Computed values

formula; space group; theory; result
Cu₂Mn₃TiP₆O₂₄; #1; r2SCAN+U; "number of electrons in occupied 3d states per Cu atom 9.2; Cu 3d-band center vs. VBM (occupied states) -4.07 eV; number of electrons in occupied 3d states per Mn atom 4.8; Mn 3d-band center vs. VBM (occupied states) -3.94 eV; number of electrons in occupied 3d states per Ti atom 1.9; Ti 3d-band center vs. VBM (occupied states) -4.63 eV"
HfNiCuAl; P-6m2; r²SCAN; "number of electrons in occupied 5d states per Hf atom 3.2; DOS-weighted average of E − E_F over occupied Hf 5d states -2.60 eV; number of electrons in occupied 3d states per Ni atom 8.8; DOS-weighted average of E − E_F over occupied Ni 3d states -2.19 eV; number of electrons in occupied 3d states per Cu atom 9.6; DOS-weighted average of E − E_F over occupied Cu 3d states -3.89 eV"
MoInBaF₆; #147; r2SCAN+U; "number of electrons in occupied 5p states per Ba atom 5.9; Ba 5p-band center vs. VBM (occupied states) -11.81 eV; number of electrons in occupied 5s states per In atom 1.8; In 5s-band center vs. VBM (occupied states) -1.63 eV; number of electrons in occupied 5p states per In atom 0.4; In 5p-band center vs. VBM (occupied states) -4.54 eV"
Mn₂Ca₂P₂N; #12; r²SCAN; "number of electrons in occupied 3d states per Mn atom 5.6; DOS-weighted average of E − E_F over occupied Mn 3d states -2.84 eV; number of electrons in occupied 3p states per P atom 4.4; DOS-weighted average of E − E_F over occupied P 3p states -3.20 eV; number of electrons in occupied 2p states per N atom 4.5; DOS-weighted average of E − E_F over occupied N 2p states -3.71 eV"
Hg₄Te₂SeS; #121; r2SCAN+rVV10; "number of electrons in occupied 4p states per Se atom 5.0; DOS-weighted average of E − E_F over occupied Se 4p states -2.67 eV; number of electrons in occupied 3p states per S atom 5.0; DOS-weighted average of E − E_F over occupied S 3p states -3.13 eV"
AlZn₂Pt₃; #164; r²SCAN; "number of electrons in occupied 5d states per Pt atom 9.2; DOS-weighted average of E − E_F over occupied Pt 5d states -3.85 eV; number of electrons in occupied 3d states per Zn atom 10; DOS-weighted average of E − E_F over occupied Zn 3d states -7.74 eV; number of electrons in occupied 3p states per Al atom 2.5; DOS-weighted average of E − E_F over occupied Al 3p states -4.93 eV"
maricite-type VMnAgO₄; -; r2SCAN+U; "number of electrons in occupied 4d states per Ag atom 9.9; Ag 4d-band center vs. VBM (occupied states) -2.03 eV; number of electrons in occupied 3d states per Mn atom 5.1; Mn 3d-band center vs. VBM (occupied states) -2.54 eV; number of electrons in occupied 3d states per V atom 3.0; V 3d-band center vs. VBM (occupied states) -4.40 eV"
CaCs₃Ge₂Br₉; #164; r2SCAN+rVV10; "number of electrons in occupied 5p states per Cs atom 6.0; Cs 5p-band center vs. VBM (occupied states) -7.79 eV; number of electrons in occupied 4s states per Ge atom 1.9; Ge 4s-band center vs. VBM (occupied states) -6.47 eV; number of electrons in occupied 4p states per Ge atom 1.7; number of electrons in occupied 4p states per Br atom 5.6"
Ca4Pd3Ag2; C2/m; r²SCAN; "number of electrons in occupied 4d states per Pd atom 9.7; DOS-weighted average of E − E_F over occupied Pd 4d states -2.70 eV; number of electrons in occupied 4d states per Ag atom 9.9; DOS-weighted average of E − E_F over occupied Ag 4d states -5.00 eV"
La2Au3Ga6; P-62m; r²SCAN; "number of electrons in occupied 5d states per La atom 2.1; DOS-weighted average of E − E_F over occupied La 5d states -2.50 eV; number of electrons in occupied 4f states per La atom 0.2; DOS-weighted average of E − E_F over occupied La 4f states -1.78 eV; number of electrons in occupied 5d states per Au atom 9.5; DOS-weighted average of E − E_F over occupied Au 5d states -5.28 eV"
InPt₂Pd₈; #12; r²SCAN; "number of electrons in occupied 4d states per Pd atom 9.3; DOS-weighted average of E − E_F over occupied Pd 4d states -2.55 eV; number of electrons in occupied 5d states per Pt atom 9.0; DOS-weighted average of E − E_F over occupied Pt 5d states -2.91 eV; number of electrons in occupied 5s states per In atom 1.1; DOS-weighted average of E − E_F over occupied In 5s states -6.42 eV"
In₃CuPd₂La₃; #189; r²SCAN; "number of electrons in occupied 3d states per Cu atom 9.7; DOS-weighted average of E − E_F over occupied Cu 3d states -3.09 eV; number of electrons in occupied 5s states per In atom 1.2; DOS-weighted average of E − E_F over occupied In 5s states -5.45 eV; number of electrons in occupied 5p states per In atom 2.2; DOS-weighted average of E − E_F over occupied In 5p states -2.07 eV"
MnMoTi₂; #123; r²SCAN; "number of electrons in occupied 3d states per Ti atom 2.9; DOS-weighted average of E − E_F over occupied Ti 3d states -1.55 eV; number of electrons in occupied 4d states per Mo atom 5.6; DOS-weighted average of E − E_F over occupied Mo 4d states -1.79 eV; number of electrons in occupied 3d states per Mn atom 5.6; DOS-weighted average of E − E_F over occupied Mn 3d states -2.67 eV"
Na₂Co₂(C₂O₄)₃·2H₂O; #14; r2SCAN+U+rVV10; "number of electrons in occupied 2p states per O atom 4.8; O 2p-band center vs. VBM (occupied states) -4.01 eV"
SnAgLaCa; #216; r²SCAN; "number of electrons in occupied 5s states per Sn atom 1.5; DOS-weighted average of E − E_F over occupied Sn 5s states -7.50 eV; number of electrons in occupied 5p states per Sn atom 3.4; DOS-weighted average of E − E_F over occupied Sn 5p states -2.01 eV"
perovskite ZnKF₃; #221; r²SCAN; "number of electrons in occupied 3p states per K atom 6.0; K 3p-band center vs. VBM (occupied states) -10.81 eV; number of electrons in occupied 3d states per Zn atom 10; Zn 3d-band center vs. VBM (occupied states) -3.31 eV; number of electrons in occupied 2p states per F atom 5.8; F 2p-band center vs. VBM (occupied states) -2.76 eV"